Formula & Symmetry & Case & Method & Result \\
\hline
tetragonal FePd₂Cu & P4/mmm & +0.75% uniaxial strain along [001] & r²SCAN & calculated energy band gap 0.00 eV \\
Cu2HfTe3 & P21/m & - & HSE & calculated minimum direct energy gap 0.667 eV \\